formula & case & theory & remark & ΔE_el for the reaction [eV] & reaction free energy ΔG(T = 200 °C, p_i = 1 bar for each gas) [eV] & reaction free energy ΔG(T = 300 °C, p_i = 1 bar for each gas) [eV] & reaction free energy ΔG(T = 400 °C, p_i = 1 bar for each gas) [eV] \\
\hline
reaction Mo(acac)3(g) + 9 H2O2(g) → Mo(s) + 9 CO2(g) + 6 CO(g) + 39/2 H2(g) & acac: acetylacetonate & RPBE//rev-vdW-DF2 & this method missed its lab check, putting depositions too far uphill & -15.26 & -34.41 & -37.52 & -40.66 \\
reaction Ru(acac)3(g) → Ru(s) + 15/4 C2H4(g) + 6 CO(g) + 3/2 CH4(g) & acac: acetylacetonate & RPBE//rev-vdW-DF2 & this method missed its lab check, putting depositions too far uphill & 5.44 & -3.12 & -4.73 & -6.31 \\